GGA-PBE predicts that the (001) surface of Nb2VCN2 (I4/mmm) (6.7 Å film) has an average nearest-neighbour interatomic distance of 2.092 angstrom, an extent of the slab's atomic coordinates along the surface normal of 4.456 angstrom and a shortest interatomic distance d_min of 2.007 angstrom.
r²SCAN predicts that the (001) surface of rock-salt AgCl (Fm-3m) (13.6 Å film) has an electron affinity (EA) of 3.99 eV. Experiment gives AgCl (Fm-3m) an electron affinity of 3 eV.
CHGNet 0.3.0 (machine-learned potential) gives the (11-20) 2H-ZnS surface (3.8-Å-thick slab) a γ_surf of 0.33 J m⁻².
r²SCAN predicts that Ge substituting for Mn (site 2 of 2) in Li2Mn3NbO8 (C2/m) (1 in 6) (remark: doubtful: the cell isn't fully relaxed) has a total magnetic moment per cell of 11 μ_B and a maximum local spin moment of 4.397 μ_B.
LDA gives the (001) RuCoAl2 surface (P21, No. 4) (9.3-Å-thick slab) a γ_surf of 2.64 J m⁻².
r²SCAN+D4 predicts that a neutral Ga_{In} center in InGa3TeSe3 (P3m1, No. 156) (biaxial ε∥ = -0.75%, (0001) plane in the ordered lattice's basis, cell size 32 atoms, μi at pure-element values) (remark: doubtful: it includes the strain energy of another functional's geometry) has an energy of formation of -0.11 eV.
LDA predicts that LiAl (I41/amd, No. 141) (with -0.75% equibiaxial strain applied parallel to (001)) (remark: doubtful: the k-mesh, or the interpolation on it, may be too coarse) has a DOS near EF (about ±0.4 eV) of 0.162 states/eV per atom.
GGA-PBE gives the (11-20) In4NP2As surface (R3m, No. 160) (4.1-Å-thick slab) a VBM depth below vacuum of 5.35 eV.
GGA-PBEsol predicts that Ni6Ge2P (P-62m, No. 189) has a DOS near EF (about ±0.2 eV) of 0.225 states/eV per atom.
SevenNet-0 (machine-learned potential) predicts that AlBAsSb (R3m, No. 160) (remark: doubtful: it relaxed to a cell whose proportions differ from the given one's by over 8%) has a volume of 20.2 Å^3/atom.
SevenNet-l3i5 (machine-learned potential) predicts that InAl2GaO6 (R3, No. 146) has an isotropic shear modulus μ (Hill approximation) of 91.90 GPa, an E_VRH of 238.5 GPa, a C11 of 356.1 GPa, a C12 of 162.0 GPa, a C13 of 106.8 GPa and a C33 of 315.2 GPa.
LDA+SOC gives PdAu (R-3m, No. 166) a DOS near EF (about ±0.2 eV) of 0.647 states/eV per atom and an average electron speed at the Fermi level of 5.003 10⁵ m/s.